Within r2SCAN, the point defect V_C (q = 0) in CSc3Si in No. 221 (35 atoms per supercell) is found to have an avg. 1NN radial relaxation around the defect (+ outward, − inward) of 0.017 Å and a max. displacement of host atoms of 0.026 Å.

The point defect V_La (q = 0) in Ir3La2NiP4 in No. 115 (40 atoms per supercell) was studied in r2SCAN, where its avg. 1NN radial relaxation around the defect (+ outward, − inward) equals -0.037 Å and its max. displacement of host atoms equals 0.336 Å.

A neutral Ag vacancy in AgAuSn in F-43m (24-atom cell) was studied in r2SCAN, where its avg. 1NN radial relaxation around the defect (+ outward, − inward) equals -0.088 Å and its max. displacement of host atoms equals 0.088 Å.

Within r2SCAN, the point defect Sb_B (q = 0) (next to 2 P and 2 Sb) in AsB4P2Sb in No. 115 (32 atoms per supercell) is found to have an avg. 1NN radial relaxation around the defect (+ outward, − inward) of 0.423 Å and a max. displacement of host atoms of 0.584 Å.

Within HSE06, the point defect V_O (q = 0) (next to 4 Cd and 2 Mg) in ordered Mg0.5Cd0.5O in No. 59 (32 atoms per supercell) is found to have an avg. 1NN radial relaxation around the defect (+ outward, − inward) of -0.035 Å and a max. displacement of host atoms of 0.180 Å.

Within r2SCAN, the point defect V_Sr (q = 0) in N2SrZr in No. 166 (52 atoms per supercell) is found to have an avg. 1NN radial relaxation around the defect (+ outward, − inward) of 0.121 Å and a max. displacement of host atoms of 0.153 Å.

The point defect Zr_Hf (q = 0) in ordered Hf0.25Zr0.75Bi in No. 59 (32 atoms per supercell) was studied in r2SCAN, where its avg. 1NN radial relaxation around the defect (+ outward, − inward) equals 0.007 Å and its max. displacement of host atoms equals 0.021 Å.

Within r2SCAN, the point defect V_Ir (q = 0) (next to 2 Co and 10 Ir) in CoIr8 in No. 139 (27 atoms per supercell) is found to have an avg. 1NN radial relaxation around the defect (+ outward, − inward) of -0.021 Å and a max. displacement of host atoms of 0.055 Å.